Calculated properties

Compound & Space group & System & experiment & Method & Remark & Result \\
\hline
CuF$_{3}$ & C2/m & under +3% shear between [010] and [001] & - & HSE06+D3(BJ) & - & largest atomic spin magnetic moment 1.185 μB \\
AlPdZr & Imma & - & - & PET-MAD-S 1.6 (machine-learned potential) & without LO-TO splitting & highest Γ-point phonon frequency 413 1/cm \\
Bi$_{2}$Se$_{4}$SnTe & P1 & - & - & OFR2 & doubtful: it includes the strain energy of another functional's geometry & heat of formation -0.2 eV per atom \\
Na2CaHfTe4 & P2/m & -1% biaxial strain in the (010) plane & - & PBEsol & - & volume per atom 29 Å³ per atom \\
CrFeV & P4/nmm & - & - & LDA & - & net magnetic moment μ 0.4 μB per atom \\
Ga$_{2}$Hg$_{2}$Y & I4/mmm & - & - & MS-PBEl & - & theoretical energy gap 0.0 eV \\
NZr$_{2}$ & I4$_{1}$/amd & - & - & PBEsol & - & volume per atom 16 Å³ per atom \\
MoO$_{4}$Pt & P$\bar{1}$ & - & - & PET-MAD-S 1.6 (machine-learned potential) & - & B$_{0}$ 226 GPa \\
SnGe3C10 & R3m & - & - & PBEsol & - & heat of formation 0.8 eV per atom \\
AgAlCd$_{2}$Se$_{4}$ & Pmm2 & - & - & r2SCAN+D3(BJ) & doubtful: it includes the strain energy of another functional's geometry & total-energy difference E − E(ordered I$\bar{4}$2m) 63.47 meV per atom \\
Kr & P6$_{3}$/mmc & at a pressure of 2 GPa & Kr (solid, Fm-3m) at ambient pressure: electron mass = 0.5 m_e (from Wannier series of methyl iodide impurity, impurity absorption spectra) & rev-vdW-DF2 & - & average electron effective mass 0.39 mₑ \\
AlB$_{2}$Ga$_{2}$N$_{5}$ & Imm2 & under +5.4% shear between [010] and [001] & - & PBEsol & - & average electron effective mass 0.43 mₑ \\
C$_{3}$HfSiTi$_{3}$ & R3m & uniaxial [0001] strain of +1%, laterally clamped & - & HSE06 & - & theoretical energy gap 0.0 eV \\
LaO$_{12}$Sc$_{2}$Y$_{5}$ & P1 & at a pressure of 3 GPa & - & r2SCAN & - & cell parameter a 6.563 Å; unit cell dimension b 6.563 Å; c-axis length 6.626 Å; crystallographic density D$_{x}$ 5.046 g/cm^3; average nearest-neighbour interatomic distance 2.151 Å; shortest Y nearest-neighbour distance 2.202 Å \\
Fe6GaSi & P-6m2 & - & - & PBEsol & - & density of states within about 0.2 eV of the Fermi energy 0.822 states/eV per atom; spin polarization near E$_{F}$ -7.97 %; largest atomic spin magnetic moment 2.065 μB \\
Cr$_{2}$Cu$_{5}$Ni & I4/mmm & - & - & HSE06 & doubtful: it includes the strain energy of another functional's geometry & heat of formation 0.1 eV per atom \\